Computed values

Sc3GeN (100) surface (P4/mbm), 6.1 Å thick by r2SCAN meta-GGA -> work function Φ 2.8 eV
YIrBi (10-10) surface (P-62m), 6.6 Å thick by HSE06 hybrid DFT -> work function Φ 3.1 eV
Cu3In (I4/mmm), (100) surface, 5.7 Å film by DFT (PBEsol) -> work function Φ 4.5 eV
Mg2La3Pt2AuIn (010) surface (Amm2), 13.2 Å thick by HISS -> work function Φ 2.8 eV
Sr3Al2Si2 (010) surface (Immm), 4.8 Å thick by r2SCAN meta-GGA -> work function Φ 2.5 eV
Sn2HgBi2 (100) surface (P-1), 17.6 Å thick by r2SCAN meta-GGA -> work function Φ 4.1 eV
ZrNb2C2, (100) film, about 10 Å thick (on the ordered crystal's own axes), with B for the outermost C by HSE06 hybrid DFT -> work function Φ 4.0 eV
Au2Zn3 (100) surface (Fdd2), 6.9 Å thick by r²SCAN+D4 -> work function Φ 4.6 eV
Sc3Cu2Al (101) surface (P4/mmm), 12.3 Å thick by HSE06 hybrid DFT -> work function Φ 3.6 eV
Pt2GeSn (Pmmn), (001) surface, 13.7 Å film by optB88-vdW -> work function Φ 4.4 eV
Co5Te6 (10-11) surface (R-3), 10.8 Å thick by DFT-LDA -> work function Φ 4.7 eV
CoGe2 (101) surface (I4/mcm), 9.4 Å thick by DFT-LDA -> work function Φ 4.8 eV
TiTaAlN (11-20) surface (P-6m2), 6.0 Å thick by HSE12s+SOC -> work function Φ 3.5 eV
BaCa2Mg2In2 (11-20) surface (R-3m), 5.1 Å thick by AM05 -> work function Φ 2.2 eV
Mg5Cu, (10-10) film, about 9 Å thick ({11-20} on the underlying hexagonal axes), with Zn for the outermost Mg by optB88-vdW -> work function Φ 3.7 eV
Mo2P3As (Cm), (010) surface, 7.9 Å film by BEEF-vdW -> work function Φ 4.6 eV